Within DFT (r2SCAN), YTh2B6C3 (P6/mmm) is found to have a bulk modulus of 183 GPa. Ti3GaC (Pm-3m) was studied in DFT (r2SCAN), where its bulk modulus equals 164 GPa. Fe11Si5 (Pm-3m) was studied in DFT (r2SCAN), where its bulk modulus equals 230 GPa. brunogeierite (Fe2GeO4) was studied in r²SCAN+U, where its bulk modulus equals 186 GPa. Measurements on it find a bulk modulus of 196 GPa. Ag2CuTaTe4 (P-42m) was studied in r²SCAN+rVV10, where its bulk modulus equals 27 GPa. Within DFT (r2SCAN), RbOH (P21/m) is found to have a bulk modulus of 21 GPa. Within DFT (r2SCAN), Sc2(CN2)3 (R-3c) is found to have a bulk modulus of 88 GPa. Within DFT (r2SCAN), Be3N2 (Ia-3) is found to have a bulk modulus of 227 GPa. AgBi5Nb4O18 (Cm) was studied in r²SCAN+rVV10, where its bulk modulus equals 78 GPa. Within r²SCAN+rVV10, Ge2TeS (P2_1/m) is found to have a bulk modulus of 28 GPa. Within DFT (r2SCAN), MgAl2Te4 (I-4) is found to have a bulk modulus of 30 GPa. Within r²SCAN+U, Sc2V2O7 (Fd-3m) is found to have a bulk modulus of 223 GPa. InGa3O6 (Cm) was studied in r²SCAN+rVV10, where its bulk modulus equals 65 GPa. K2TeS4 (P1) was studied in r²SCAN+rVV10, where its bulk modulus equals 16 GPa. Ti2Ni (I4/mmm) was studied in DFT (r2SCAN), where its bulk modulus equals 152 GPa. YNiP2 (I-4m2) was studied in DFT (r2SCAN), where its bulk modulus equals 128 GPa. Within DFT (r2SCAN), ZrTi2Al (Amm2) is found to have a bulk modulus of 102 GPa. MgPdBe4 (F-43m) was studied in DFT (r2SCAN), where its bulk modulus equals 129 GPa. Within DFT (r2SCAN), V2WMo (F-43m) is found to have a bulk modulus of 245 GPa. Pr2SiP (Cmcm) was studied in DFT (r2SCAN), where its bulk modulus equals 77 GPa. Within DFT (r2SCAN), Gd3Co2Ge4 (C2/m) is found to have a bulk modulus of 94 GPa. Ba3Si4P6 (P21/m) was studied in DFT (r2SCAN), where its bulk modulus equals 55 GPa. Within DFT (r2SCAN), CrFe3As4 (Pm) is found to have a bulk modulus of 74 GPa. Within DFT (r2SCAN), Gd2Ni2Al (Immm) is found to have a bulk modulus of 91 GPa. Within DFT (PBEsol), ZrCu2P2 (P-3m1) is found to have a bulk modulus of 146 GPa. Within DFT (r2SCAN), Ca2PbSnTe4 (P4/mmm) is found to have a bulk modulus of 42 GPa. cubic double perovskite Ba2CaMoO6 was studied in DFT (r2SCAN), where its bulk modulus equals 123 GPa. Within DFT (r2SCAN), Pm5Cu6 (Cmmm) is found to have a bulk modulus of 61 GPa. ZnRuO4 (Cmmm) was studied in DFT (r2SCAN), where its bulk modulus equals 180 GPa. Within r²SCAN+rVV10, Ba5Bi3O (I4/mcm) is found to have a bulk modulus of 29 GPa. Within r²SCAN+rVV10, Cd2Zn2TeS3 (C2) is found to have a bulk modulus of 64 GPa. MnGaSi (P4/nmm) was studied in DFT (r2SCAN), where its bulk modulus equals 120 GPa.